r2SCAN gives ScNi3Ge2 (P63/mmc) a Vzz at the Sc nucleus of -1.54 ×10²¹ V/m², a quadrupole asymmetry parameter for scandium of 0.00, a Sc quadrupolar coupling constant CQ (absolute value) of 8.20 MHz, a max. NQR freq. (Sc) of 1.76 MHz, a Vzz at the Ge nucleus of 5.20 ×10²¹ V/m² and a quadrupole asymmetry parameter for germanium of 0.00.
r2SCAN+rVV10 gives CPONCl2 (P21/c) a ⟨q_Bader⟩(C) of 2.16 e, a ⟨q_Bader⟩(P) of 1.85 e, a ⟨q_Bader⟩(O) of -1.20 e, a ⟨q_Bader⟩(N) of -1.73 e and a ⟨q_Bader⟩(Cl) of -0.55 e.